Calculated properties

orthorhombic CaZn2 [Imma], r²SCAN geometry, a < b < c setting | HSE06 | areal ballistic conductance for transport normal to the (111) plane: 0.515 ×10¹⁵ S/m²
cubic aluminium [Fm-3m], [010] step on the (100) surface, unreconstructed monatomic step, vicinal (501) surface, terrace width 10.0 Å, Al atom with coordination number 9 (cutoff 3.41 Å) | GGA-PBEsol | displacement Δz from the ideal bulk site along the outward normal of the vicinal surface: 0.14 Å | average bond length change relative to bulk: 1.0 %
SiF3(ads) → SiF2(ads) + F(ads) on the Mo(110) surface | rev-vdW-DF2 | breaking Si-F bond distance at the TS: 2.38 Å | ν_imag of the transition state (magnitude, slab frozen): 102 1/cm | net Bader charge of the adsorbate at the transition state: -0.90 e | zero-point energy contribution to the forward activation barrier: -0.03 eV
amorphous In2O3 (a-In2O3), In atom (neighbours O at 2.12, 2.15, 2.30, 2.33, 2.39 and 2.54 Å; H at 1.84 Å; nearest metal In at 3.14 Å; 1.84 Å from the defect) at an O vacancy holding two H (charge 0; as two H on metals; the missing O was bonded to 4 In; nearest metals In at 2.0 Å, In at 2.2 Å, In at 2.3 Å, In at 2.6 Å and In at 3.7 Å) | r²SCAN (remark: not checked against measurements; a learned potential made the glass; with the core hole its sign may differ) | In 1s BE shift (initial state only) vs. mean In BE of the defect-free film: 0.47 eV | defect-induced initial-state shift in the In 1s binding energy of the same atom: -0.07 eV
polar o-HfO2 co-doped on the cation sublattice with Lu (3.12%) and Ta (3.12%), zero pressure, one Hf30LuTaO64 SQS | GGA-PBEsol (remark: not checked against measurements) | BH: 218 GPa | G_VRH: 112 GPa
monoclinic indium gallium zinc oxide [P2/m], O-site N complexed with a vacancy on the Zn sublattice, Ga and Zn ordered in rows, charge -2, spin 1/2, on the O site with 2 Ga and 2 Zn at a mean 2.03 Å, about Cs symmetry, nucleus: O with 2 Ga at 1.82 Å and 1 Zn at 2.15 Å, 3.09 Å from the atom with the most spin | HSE06 | ¹⁷O A-tensor eigenvalue of smallest magnitude: -1.77 MHz | ¹⁷O HFC principal value Aii (second largest in magnitude): -1.82 MHz | ¹⁷O A-tensor eigenvalue of largest magnitude: -6.26 MHz | core correction A1c to the ¹⁷O Fermi-contact hyperfine coupling: 0.94 MHz
indium zinc oxide (amorphous, 1 In per 3 Zn), nearest metal to an H on metal at an O vacancy holding two H (charge +2) | LAK ΔSCF on r2SCAN geometries (remark: not checked against measurements; a learned potential made the glass) | 1σ width of the Zn 2p core-level shift (CLS) distribution for the 4 sites where that species is Zn: 0.31 eV
clean (0001) surface of ruthenium, reaction HfCp(OMe)3 → C8H13HfO3* + H* (by C-H scission; HfCp(OMe)3 = (cyclopentadienyl)trimethoxohafnium) at a full inhibitor layer of acetic acid (bound by AcOH → C2H3O2* + ½ H2; 7.6 per nm²), less one molecule per cell,, 1.57 nm² slab cell, gas phase at 10 Pa | transition-state theory on rev-vdW-DF2//r2SCAN+rVV10 (remark: not checked against measurements; with estimated vibrations) | Arrhenius activation energy of the reaction from the adsorbed state at 250 °C: 1.48 eV | log10(k/s⁻¹) from the adsorbed state at 250 °C: -5.9 | log10 of the rate constant of the reverse reaction in s⁻¹ at 250 °C: 10.5 | log10 of the reaction probability per surface collision at 250 °C: -19.1